{"formula": "Mg3NiSb", "sg": "P4/nmm", "xc": "r²SCAN+rVV10", "computed band gap [eV]": 0.00}
{"formula": "Ga3AlAs4", "sg": "I-42m", "lab value": "Ga0.75Al0.25As (alloy, F-43m): band gap 1.81 eV (film, 300 K, direct, reflectivity)", "xc": "HSE06", "computed band gap [eV]": 1.70}